DFT results

* Ba4AsI5 (C2/m, #12): PET-OMat-S (machine-learned potential) (remark: without LO-TO splitting) top zone-centre optical mode 127 cm^-1
* GeSi5C2 (Amm2), at 1.5 GPa: HSE06 (remark: without LO-TO splitting) top zone-centre optical mode 662 cm^-1